formula	symmetry	theory	energy of mixing from LaGaN2 and YGaN2 in the P3121 structure [meV/atom]
LaY$_2$Ga$_3$N$_6$	C2	hybrid DFT (HSE06)	-3.087